Computed values

| Formula | System | Theory | Remark | Removal energy at the easiest site found, with any ligands taken from the surface [eV] |
|---|---|---|---|---|
| rearranged F-bearing amorphous SiO2 surface in which 4.1 O atoms per nm² have each been replaced by 2 F | removal of one surface atom as SiF4(g), in-plane supercell area: 1.45 nm2 | rev-vdW-DF2//r2SCAN+rVV10 | not checked against measurements; a rebuilt layer, which a real surface needn't reach; an upper bound; one patch of a glass that a learned potential made | 0.72 |
| initially bare TiN(100), after replacing 8.4 N per nm² by 2 O each | removal of one surface atom as NO(g), in-plane supercell area: 0.71 nm2 | rev-vdW-DF2//r2SCAN+rVV10 | not checked against measurements; a rebuilt layer, which a real surface needn't reach; an upper bound | 9.71 |